First-principles data

* GaN, indium on the gallium site complexed with zinc on the gallium site, charge 0, spin 1/2, about Cs symmetry, nucleus: In with 4 N at 2.10 to 2.12 Å, part of the defect, 5.0 Å from the atom with the most spin: HSE06 hybrid DFT (remark: the isotropic part lacks core polarization) ¹¹⁵In hyperfine A-tensor eigenvalue with the smallest absolute value -82.3 MHz, principal ¹¹⁵In hyperfine coupling constant of intermediate magnitude -109 MHz, largest-magnitude principal value of the ¹¹⁵In hyperfine tensor -110 MHz
* bixbyite In₂O₃, nitrogen on the oxygen site complexed with a vacant indium site, charge +1, spin 1/2, on the In site with 6 O at a mean 2.19 Å, about C1 symmetry, nucleus: In with 6 O at 2.14 to 2.25 Å, 3.0 Å from the atom with the most spin: HSE06 hybrid DFT (remark: this charge is never the stable one; rough, as it's sensitive to the k-mesh; the isotropic part lacks core polarization) ¹¹⁵In hyperfine A-tensor eigenvalue with the smallest absolute value 145 MHz, principal ¹¹⁵In hyperfine coupling constant of intermediate magnitude 145 MHz, largest-magnitude principal value of the ¹¹⁵In hyperfine tensor 163 MHz